[r²SCAN+rVV10] HfO2 (amorphous, 6.7 surface F per nm²), surface O atom (bonded to 3 Hf; 2.7 Å below the surface's top heavy atom; one of 12 alike) (remark: one small patch, and a learned potential made the glass; the surface is metastable, as it has a lower form): shortest O–Hf bond length = 2.05 Å, longest O-Hf bond distance = 2.25 Å